DFT results

gaseous MoI4, name: molybdenum tetraiodide by B2GP-PLYP-D3(BJ)//ωB97X-D3(BJ) (remark: not checked against measurements) => vertical ionization energy 7.36 eV, adiabatic ionization energy 7.47 eV, adiabatic electron affinity 2.71 eV
the gas-phase dissociation SiH(NH2) → Si(NH2) + H by B2GP-PLYP-D3(BJ)//ωB97X-D3(BJ) (remark: not checked against measurements) => bond dissociation energy at 0 K 3.11 eV